First-principles data

the second intermediate in the aqueous oxidation of the Ge-Si bond of Ge(SiH3)2(OH)-SiH3 (a cluster model of SiGe) by H2O2 with HF, 3 further explicit waters, etchant at 1 mol/L, its parts already together, multistep oxidation; at this point: with the bond broken and nothing in its place | ωB97M-V/SMD//B3LYP-D4 | intrinsic atomic orbital charge on the central Ge: -0.08 e | intrinsic atomic orbital charge on the leaving Si: 1.08 e